Calculated properties

Formula  Symmetry  Case  Theory  Remark  Formation energy [eV/atom]  expt.
CuAuCs2Se2  C2/m, No. 12  -  DFT-HSE06  -  -0.88  -
V2CrC  Cmcm, No. 63  -  DFT-PBEsol  -  -0.26  -
B2 RhMn  -  -  DFT-HSE06  doubtful: it includes the strain energy of another functional's geometry  -0.46  -
trigonal BaSi2  -  -  DFT-PBEsol  -  -0.42  BaSi2 (Pnma): formation enthalpy -36.6 kcal/mol (298 K)
AgCo4  R-3m, No. 166  -  DFT-r2SCAN  -  0.21  -
ZrTl6  Fm-3m  -  DFT-HSE06  -  0.08  -
ScSF  P4/nmm  -  PET-MAD-S 1.6 (machine-learned potential)  -  -3.05  -
ordered SnS1.25Se0.5Te0.25  P3m1, No. 156  -  HSE06+D3(BJ)  doubtful: it includes the strain energy of another functional's geometry  -0.45  -
PtAlMo6  Pm-3, No. 200  1/1 SL  PET-MAD-S 1.6 (machine-learned potential)  -  -0.24  -
ordered YCo2Si0.5Ge0.5  C2/m, No. 12  2/2 SL  DFT-PBEsol  -  -0.58  -
Ir2Pb3  P-3m1  -  OFR2  doubtful: it includes the strain energy of another functional's geometry  0.25  -
rock salt ZnTe  -  -  DFT-r2SCAN  -  -0.23  ZnTe (zincblende (B3), F-43m): formation enthalpy -120 kJ/mol (298 K)
NiCoMo2  Pmm2, No. 25  -  DFT (LDA)  doubtful: it includes the strain energy of another functional's geometry  -0.05  -
CuFeNiCo  Pmm2, No. 25  1/1 SL  PET-OMat-S (machine-learned potential)  -  0.06  -
NiSiGe  P4/mmm, No. 123  2/2 SL  SevenNet-0 (machine-learned potential)  -  -0.30  -
AuCa2O3  C2/m, No. 12  -  RPA@r²SCAN  -  -2.10  -